When Ba2Pd2Zn (space group C2/c) is calculated with r²SCAN, the bulk modulus is 43 GPa.

When Rb<sub>6</sub>TeO<sub>6</sub> (space group R-3) is calculated with r²SCAN, the bulk modulus is 24 GPa.

When CeRhSi<sub>3</sub> (space group I4mm) is calculated with r²SCAN, the bulk modulus is 121 GPa.

We ran r²SCAN+U on double perovskite Sr<sub>2</sub>MnReO<sub>6</sub> and found that its bulk modulus is 137 GPa.